{"formula": "bare W(110) surface", "case": "reaction [C4H9S]* + Mo(NtBu)2(NMe2)2 → NMe2* + [C4H9S]Mo(NtBu)2(NMe2) (Mo(NtBu)2(NMe2)2 = bis(tert-butylimido)bis(dimethylamido)molybdenum) at a full inhibitor layer of butanethiol (bound by BuSH → C4H9S* + ½ H2; 6.1 per nm²), in-plane cell area 1.48 nm², pressure of the gas 10 Pa", "xc": "transition-state theory on r2SCAN+rVV10", "remark": "not checked against measurements; an inhibitor lifts off the surface, over an unknown barrier; from a constrained structure, not a true saddle; with estimated vibrations", "Arrhenius activation energy for reaction from the adsorbed state (250 °C) [eV]": 8.60, "log₁₀ of the Arrhenius prefactor for the surface reaction starting from the adsorbed state, in s⁻¹, at 250 °C": 9.3, "log10 of the surface reaction rate constant relative to the adsorbed state, k in s⁻¹, T = 250 °C": -73.6, "lg of the reactive collision probability at the surface at 250 °C": -88.8}
{"formula": "pristine (100) surface of TiN", "case": "reaction [C6H6N]* + InMe3 → Me* + [C6H6N]InMe2* (InMe3 = trimethylindium) at a full inhibitor layer of aniline (bound by aniline → C6H6N* + ½ H2; 4.5 per nm²), less one molecule per cell,, in-plane cell area 1.78 nm², pressure of the gas 10 Pa", "xc": "transition-state theory on optB88-vdW//r2SCAN+rVV10", "remark": "not checked against measurements; with estimated vibrations", "Arrhenius activation energy for reaction from the adsorbed state (250 °C) [eV]": 1.24, "log10 of the surface reaction rate constant relative to the adsorbed state, k in s⁻¹, T = 250 °C": 1.2, "log10(k_−1/s⁻¹) for the reverse step at 250 °C": 6.4, "log10 of the one-way (forward) rate per site in s⁻¹ at 250 °C, with no reverse reaction": -2.9}
{"formula": "a-Si3N4 surface bearing 4.3 NH2 groups and 4.3 NH groups per nm²", "case": "reaction N-H* + MoCl5 → N-MoCl4* + HCl at a full inhibitor layer of phenol (bound by phenol → C6H5O* + H*; 1.7 per nm²), in-plane cell area 1.16 nm², pressure of the gas 10 Pa", "xc": "transition-state theory on rev-vdW-DF2//r2SCAN+rVV10", "remark": "not checked against measurements; its edge-sharing tetrahedra may be unusually reactive; one patch of a glass that a learned potential made; the slab has a lower form; with estimated vibrations", "Arrhenius activation energy for reaction from the adsorbed state (400 °C) [eV]": 0.97, "log10 of the surface reaction rate constant relative to the adsorbed state, k in s⁻¹, T = 400 °C": 6.0, "log10(k_−1/s⁻¹) for the reverse step at 400 °C": 9.1, "lg of the reactive collision probability at the surface at 400 °C": -2.9}
{"formula": "bare Ru(0001)", "case": "reaction Ru(tmm)(CO)3 → Ru(tmm)(CO)2* + CO* (Ru(tmm)(CO)3 = tricarbonyl(trimethylenemethane)ruthenium) at a full inhibitor layer of benzenethiol (bound by PhSH → C6H5S* + ½ H2; 1.9 per nm²), 1.57 nm² cell, gas at 10 Pa", "xc": "transition-state theory on rev-vdW-DF2//r2SCAN+rVV10", "remark": "not checked against measurements; from a constrained structure, not a true saddle; the inhibitors move aside, over an unknown barrier; the top may be a constrained point on the way into the layer; with estimated vibrations", "Arrhenius activation energy for reaction from the adsorbed state (250 °C) [eV]": 0.74, "log10 of the surface reaction rate constant relative to the adsorbed state, k in s⁻¹, T = 250 °C": 5.7, "log10(k_−1/s⁻¹) for the reverse step at 250 °C": 5.5, "log10 of the one-way (forward) rate per site in s⁻¹ at 250 °C, with no reverse reaction": -3.8}
{"formula": "amorphous Al2O3 film surface with an areal OH density of 7.2/nm²", "case": "reaction O-H* + WOCl4 → O-WOCl3* + HCl at a full inhibitor layer of (dimethylamino)trimethylsilane (bound by SiMe3(NMe2) + H* → SiC3H9* + C2H7N; 2.7 per nm²), less one molecule per cell,, in-plane cell area 1.11 nm², pressure of the gas 10 Pa", "xc": "transition-state theory on ωB97M-V//r2SCAN+rVV10", "remark": "not checked against measurements; one patch of a glass that a learned potential made; the slab has a lower form; with estimated vibrations", "Arrhenius activation energy for reaction from the adsorbed state (400 °C) [eV]": 0.62, "log10 of the surface reaction rate constant relative to the adsorbed state, k in s⁻¹, T = 400 °C": 8.6, "log10(k_−1/s⁻¹) for the reverse step at 400 °C": 6.4, "400 °C desorption rate constant of the gaseous product, as log10(k/s⁻¹)": 13.1, "lg of the reactive collision probability at the surface at 400 °C": 0.0}
{"formula": "α-cristobalite SiO2(101) with 4.9 OCH3 per nm²", "case": "reaction C-H* + RuO4 → C-(RuO4·H)*, 1.63 nm² cell, gas at 10 Pa", "xc": "transition-state theory on optB88-vdW//r2SCAN+rVV10", "remark": "r2SCAN+rVV10 missed its lab check on sticking probabilities", "Arrhenius activation energy for reaction from the adsorbed state (250 °C) [eV]": 0.83, "log10 of the surface reaction rate constant relative to the adsorbed state, k in s⁻¹, T = 250 °C": 3.1, "log10(k_−1/s⁻¹) for the reverse step at 250 °C": -3.7, "lg of the reactive collision probability at the surface at 250 °C": -8.3}
{"formula": "2×1-reconstructed Ge(100) with both atoms of each dimer terminated by one H apiece", "case": "reaction Ge-H* + MoCl5 → Ge-MoCl4* + HCl, in-plane cell area 1.28 nm², pressure of the gas 10 Pa", "xc": "transition-state theory on optB88-vdW//r2SCAN+rVV10", "remark": "r2SCAN+rVV10 missed its lab check on sticking probabilities; an electron probably moves on adsorption", "Arrhenius activation energy for reaction from the adsorbed state (250 °C) [eV]": 0.52, "log10 of the surface reaction rate constant relative to the adsorbed state, k in s⁻¹, T = 250 °C": 8.3}
{"formula": "bare Cu(111)", "case": "reaction RuO4 → RuO4* (between the inhibitors) at a full inhibitor layer of thiophene (bound by thiophene → C4H3S* + ½ H2; 4.7 per nm²), 1.48 nm² cell, gas at 10 Pa", "xc": "transition-state theory on r2SCAN+rVV10", "remark": "not checked against measurements; from a constrained structure, not a true saddle; the adsorbed precursor is ionized, so this holds only at about one per cell; the inhibitors move aside, over an unknown barrier; the top may be a constrained point on the way into the layer; with estimated vibrations", "Arrhenius activation energy for reaction from the adsorbed state (250 °C) [eV]": 0.34, "log₁₀ of the Arrhenius prefactor for the surface reaction starting from the adsorbed state, in s⁻¹, at 250 °C": 11.9, "log10 of the surface reaction rate constant relative to the adsorbed state, k in s⁻¹, T = 250 °C": 8.6}